Calculated properties

r2SCAN run on ThPSe (P4/nmm) finished: wavelength (dip in reflectance) = 620 nm, reflectance (dip in reflectance) = 22 %